DFT results

Task: estimate the HISS+SOC result for CdSiN2 in No. 122.
Answer: calculated smallest direct gap 4.404 eV